formula & case & method & remark & result \\
\hline
a-In–Ga–Zn–O with cation ratio In:Ga:Zn = 1:3:2 & H atom (neighbours In at 2.25 Å (which has 4 O); nearest O at 2.32 and 2.63 Å) with the most spin in its sphere at interstitial H (charge 0; as H on metal; nearest metals In at 2.2 Å, Ga at 2.7 Å, Ga at 2.9 Å, Zn at 3.0 Å and Zn at 3.0 Å) & LAK on r2SCAN geometries & a learned potential made the glass; this form is never the stable one in HSE06 & ¹H Fermi contact hyperfine coupling 1230 MHz; smallest-magnitude principal value of the ¹H hyperfine tensor 1229 MHz; intermediate-magnitude principal value of the ¹H hyperfine tensor 1229 MHz; largest-magnitude eigenvalue of the ¹H hyperfine matrix 1233 MHz \\
non-crystalline Ga₂O₃ & H atom (neighbours Ga at 1.54 Å (which has 3 O), Ga at 1.93 Å (4 O); nearest O at 2.38 and 2.50 Å) at an O vacancy holding one H (charge 0; as H on metal; the missing O was bonded to 3 Ga; nearest metals Ga at 1.4 Å, Ga at 1.8 Å, Ga at 2.6 Å, Ga at 3.4 Å and Ga at 3.5 Å) & DFT (r2SCAN) & not checked against measurements; a learned potential made the glass; this form is never the stable one in HSE06 & ¹H Fermi contact hyperfine coupling 2.8 MHz; smallest-magnitude principal value of the ¹H hyperfine tensor 1.2 MHz; intermediate-magnitude principal value of the ¹H hyperfine tensor 1.6 MHz; largest-magnitude eigenvalue of the ¹H hyperfine matrix 5.5 MHz \\
amorphous InGaZnO4 of low density (5.24 g/cm³) & H atom (neighbours Ga at 1.65 Å (which has 3 O), Zn at 1.94 Å (3 O); nearest O at 2.58 and 2.74 Å) at an O vacancy holding one H (charge 0; as H on metal; the missing O was bonded to 1 In, 1 Ga and 1 Zn; nearest metals Ga at 1.9 Å, Zn at 2.3 Å, In at 2.3 Å, Zn at 2.7 Å and In at 3.2 Å) & HSE06 on r2SCAN geometries & not checked against measurements; a learned potential made the glass; it may ionize in a larger cell; this form is never the stable one in HSE06 & ¹H Fermi contact hyperfine coupling 33.7 MHz; smallest-magnitude principal value of the ¹H hyperfine tensor 30.2 MHz; intermediate-magnitude principal value of the ¹H hyperfine tensor 31.6 MHz; largest-magnitude eigenvalue of the ¹H hyperfine matrix 39.3 MHz \\
amorphous Ga-Zn-O with Ga:Zn = 1:2 & H atom (neighbours Zn at 1.68 Å (which has 3 O), Zn at 1.85 Å (4 O); nearest O at 2.51 and 2.54 Å) with the most spin in its sphere at interstitial H (charge 0; as H on metal; nearest metals Zn at 1.7 Å, Zn at 1.9 Å, Ga at 2.9 Å, Zn at 3.6 Å and Ga at 3.7 Å) & HSE06 on r2SCAN geometries & a learned potential made the glass; the structure isn't a minimum in HSE06; this form is never the stable one in HSE06 & ¹H Fermi contact hyperfine coupling 798 MHz; smallest-magnitude principal value of the ¹H hyperfine tensor 796 MHz; intermediate-magnitude principal value of the ¹H hyperfine tensor 798 MHz; largest-magnitude eigenvalue of the ¹H hyperfine matrix 801 MHz \\
a-In–Ga–Zn–O with cation ratio In:Ga:Zn = 5:1:6 & H that isn't a hydroxyl's at an O vacancy holding one H (charge 0; with one electron trapped on metals) & DFT (r2SCAN) & not checked against measurements; a learned potential made the glass; such forms are almost never the stable ones; most sites may ionize in a larger cell; some sites aren't minima in HSE06 & average isotropic ¹H hyperfine coupling constant over 6 sites 86 MHz; lowest of 6 site values of the isotropic ¹H hyperfine parameter 11 MHz; maximum isotropic ¹H hyperfine coupling constant over 6 sites 324 MHz; standard deviation (1σ) of the ¹H isotropic hyperfine coupling constant over 6 sites 119 MHz \\
amorphous In-Ga-O with In:Ga = 1:2 & H atom (neighbours Ga at 1.63 Å (which has 3 O), In at 2.06 Å (5 O); nearest O at 2.64 and 2.65 Å) at an O vacancy holding one H (charge 0; as H on metal; the missing O was bonded to 2 In and 1 Ga; nearest metals Ga at 1.8 Å, In at 2.2 Å, In at 2.3 Å, Ga at 3.0 Å and Ga at 3.4 Å) & DFT (r2SCAN) & not checked against measurements; a learned potential made the glass; this form is never the stable one in HSE06 & ¹H Fermi contact hyperfine coupling 59.9 MHz; smallest-magnitude principal value of the ¹H hyperfine tensor 55.6 MHz; intermediate-magnitude principal value of the ¹H hyperfine tensor 57.0 MHz; largest-magnitude eigenvalue of the ¹H hyperfine matrix 67.0 MHz \\
a-In–Ga–Zn–O with cation ratio In:Ga:Zn = 1:3:6 & H atom (neighbours Zn at 1.73 Å (which has 3 O), Ga at 1.85 Å (3 O); nearest O at 2.55 and 2.77 Å) at an O vacancy holding one H (charge 0; as H on metal; the missing O was bonded to 1 Ga and 3 Zn; nearest metals Ga at 1.8 Å, Zn at 1.9 Å, Zn at 2.4 Å, Zn at 2.7 Å and Ga at 2.9 Å) & LAK on r2SCAN geometries & not checked against measurements; a learned potential made the glass; it may ionize in a larger cell; this form is never the stable one in HSE06 & ¹H Fermi contact hyperfine coupling 73.7 MHz; smallest-magnitude principal value of the ¹H hyperfine tensor 67.5 MHz; intermediate-magnitude principal value of the ¹H hyperfine tensor 68.4 MHz; largest-magnitude eigenvalue of the ¹H hyperfine matrix 85.2 MHz \\
amorphous In-Ga-Zn oxide (In:Ga:Zn = 3:1:2) & H atom (neighbours In at 1.89 Å (which has 4 O), In at 1.91 Å (5 O); nearest O at 2.33 and 2.35 Å) at an O vacancy holding one H (charge 0; as H on metal; the missing O was bonded to 3 In and 1 Ga; nearest metals Zn at 1.7 Å, Ga at 1.8 Å, In at 2.5 Å, Zn at 2.9 Å and Zn at 3.5 Å) & DFT (r2SCAN) & not checked against measurements; a learned potential made the glass; this form is never the stable one in HSE06 & ¹H Fermi contact hyperfine coupling 30.7 MHz; smallest-magnitude principal value of the ¹H hyperfine tensor 30.1 MHz; intermediate-magnitude principal value of the ¹H hyperfine tensor 30.2 MHz; largest-magnitude eigenvalue of the ¹H hyperfine matrix 31.9 MHz \\
amorphous In-Ga-Zn oxide (In:Ga:Zn = 4:2:3) & H atom (neighbours Ga at 1.59 Å (which has 3 O); nearest O at 2.50 and 2.60 Å) at an O vacancy holding one H (charge 0; as H on metal; the missing O was bonded to 1 In, 1 Ga and 2 Zn; nearest metals In at 1.7 Å, In at 2.2 Å, In at 2.3 Å, Zn at 2.9 Å and Ga at 3.4 Å) & DFT (r2SCAN) & not checked against measurements; a learned potential made the glass; this form is never the stable one in HSE06 & ¹H Fermi contact hyperfine coupling 6.9 MHz; smallest-magnitude principal value of the ¹H hyperfine tensor 5.7 MHz; intermediate-magnitude principal value of the ¹H hyperfine tensor 6.3 MHz; largest-magnitude eigenvalue of the ¹H hyperfine matrix 8.7 MHz \\
a-In–Ga–Zn–O with cation ratio In:Ga:Zn = 1:4:1 & H atom (neighbours Ga at 1.70 Å (which has 4 O), Zn at 1.81 Å (3 O); nearest O at 2.53 and 2.58 Å) at an O vacancy holding one H (charge 0; as H on metal; the missing O was bonded to 2 Ga and 1 Zn; nearest metals Ga at 1.8 Å, Ga at 2.0 Å, Zn at 2.1 Å, Ga at 2.9 Å and Ga at 3.6 Å) & HSE06 on r2SCAN geometries & not checked against measurements; a learned potential made the glass; it may ionize in a larger cell; this form is never the stable one in HSE06 & ¹H Fermi contact hyperfine coupling 99 MHz; smallest-magnitude principal value of the ¹H hyperfine tensor 94.0 MHz; intermediate-magnitude principal value of the ¹H hyperfine tensor 96.0 MHz; largest-magnitude eigenvalue of the ¹H hyperfine matrix 106 MHz \\
amorphous In-Ga-Zn oxide (In:Ga:Zn = 2:1:2) & H atom (neighbours Zn at 1.68 Å (which has 4 O), Ga at 1.99 Å (4 O); nearest O at 2.15 and 2.41 Å) with the most spin in its sphere at interstitial H (charge 0; as H on metal; nearest metals Zn at 1.7 Å, Ga at 2.0 Å, In at 2.9 Å, In at 3.0 Å and Ga at 3.2 Å) & DFT (r2SCAN) & a learned potential made the glass; the structure isn't a minimum in HSE06; this form is never the stable one in HSE06 & ¹H Fermi contact hyperfine coupling 770 MHz; smallest-magnitude principal value of the ¹H hyperfine tensor 768 MHz; intermediate-magnitude principal value of the ¹H hyperfine tensor 771 MHz; largest-magnitude eigenvalue of the ¹H hyperfine matrix 773 MHz \\
amorphous Ga-Zn-O with Ga:Zn = 2:1 & H atom (neighbours Ga at 1.54 Å (which has 3 O); nearest O at 2.74 and 2.80 Å) at an O vacancy holding one H (charge 0; as H on metal; the missing O was bonded to 2 Ga and 1 Zn; nearest metals Ga at 1.8 Å, Ga at 2.1 Å, Zn at 2.4 Å, Ga at 3.6 Å and Ga at 3.6 Å) & LAK on r2SCAN geometries & not checked against measurements; a learned potential made the glass; it may ionize in a larger cell; this form is never the stable one in HSE06 & ¹H Fermi contact hyperfine coupling 52.1 MHz; smallest-magnitude principal value of the ¹H hyperfine tensor 46.9 MHz; intermediate-magnitude principal value of the ¹H hyperfine tensor 48.3 MHz; largest-magnitude eigenvalue of the ¹H hyperfine matrix 61.2 MHz \\
amorphous In-Zn oxide (In:Zn = 1:2) & H atom (neighbours Zn at 1.74 Å (which has 4 O), Zn at 1.79 Å (4 O), In at 2.30 Å (6 O); nearest O at 2.24 and 2.36 Å) with the most spin in its sphere at interstitial H (charge 0; as H on metal; nearest metals Zn at 1.7 Å, Zn at 1.8 Å, In at 2.3 Å, In at 2.7 Å and Zn at 3.5 Å) & HSE06 on r2SCAN geometries & a learned potential made the glass; this form is never the stable one in HSE06 & ¹H Fermi contact hyperfine coupling 876 MHz; smallest-magnitude principal value of the ¹H hyperfine tensor 874 MHz; intermediate-magnitude principal value of the ¹H hyperfine tensor 877 MHz; largest-magnitude eigenvalue of the ¹H hyperfine matrix 879 MHz \\
a-In–Ga–Zn–O with cation ratio In:Ga:Zn = 1:1:2 & H atom (neighbours Zn at 1.69 Å (which has 3 O), Zn at 1.75 Å (4 O); nearest O at 2.53 and 2.77 Å) at an O vacancy holding two H (charge +1; as two H on metals; the missing O was bonded to 1 In and 3 Zn; nearest metals Zn at 1.8 Å, Zn at 2.1 Å, In at 2.1 Å, Zn at 2.6 Å and Zn at 3.5 Å) & HSE06 on r2SCAN geometries & a learned potential made the glass; this form is never the stable one in HSE06 & ¹H Fermi contact hyperfine coupling 456 MHz; smallest-magnitude principal value of the ¹H hyperfine tensor 454 MHz; intermediate-magnitude principal value of the ¹H hyperfine tensor 455 MHz; largest-magnitude eigenvalue of the ¹H hyperfine matrix 459 MHz \\
amorphous Ga-Zn-O with Ga:Zn = 5:1 & H atom (neighbours Ga at 1.59 Å (which has 3 O), Ga at 1.98 Å (3 O); nearest O at 2.44 and 2.67 Å) at an O vacancy holding one H (charge 0; as H on metal; the missing O was bonded to 3 Ga and 1 Zn; nearest metals Ga at 1.6 Å, Ga at 1.9 Å, Ga at 2.3 Å, Zn at 2.7 Å and Ga at 3.4 Å) & LAK on r2SCAN geometries & not checked against measurements; a learned potential made the glass; this form is never the stable one in HSE06 & ¹H Fermi contact hyperfine coupling 65.6 MHz; smallest-magnitude principal value of the ¹H hyperfine tensor 56.2 MHz; intermediate-magnitude principal value of the ¹H hyperfine tensor 57.7 MHz; largest-magnitude eigenvalue of the ¹H hyperfine matrix 83.1 MHz \\
amorphous In-Ga-Zn oxide (In:Ga:Zn = 2:3:1) & H atom (neighbours Zn at 1.85 Å (which has 5 O), Zn at 1.86 Å (4 O); nearest O at 2.57 and 2.58 Å) with the most spin in its sphere at interstitial H (charge 0; as H on metal; nearest metals Zn at 1.9 Å, Zn at 1.9 Å, In at 2.8 Å, In at 3.0 Å and Ga at 3.2 Å) & DFT (r2SCAN) & a learned potential made the glass; this form is never the stable one in HSE06 & ¹H Fermi contact hyperfine coupling 746 MHz; smallest-magnitude principal value of the ¹H hyperfine tensor 744 MHz; intermediate-magnitude principal value of the ¹H hyperfine tensor 745 MHz; largest-magnitude eigenvalue of the ¹H hyperfine matrix 749 MHz \\